At the TASK on r²SCAN+rVV10 geometries level, N-substituted 2H-MoS2 (P63/mmc, 2.08% of S replaced, N_N = 7.7×10²⁰ cm⁻³) (layered bulk, neutral dopants in a periodic supercell, undoped r2SCAN+rVV10 lattice parameters, without SOC) (remark: not checked against measurements) shows an energy of the conduction valley at K relative to the valley between Γ and K (undoped host) of -0.071 eV and a change on doping in the energy of the conduction valley at K relative to the valley between Γ and K of -0.087 eV.